Simulation summary

Task: estimate the HSE06+D3(BJ) result for orthorhombic CBr₃F (Pnma, No. 62).
Answer: calculated smallest direct gap 4.670 eV

Task: estimate the DD-r2SCANH result for monoclinic InAl₃STe₅ (Cm, No. 8) (at p = 1.5 GPa).
Answer: calculated smallest direct gap 1.394 eV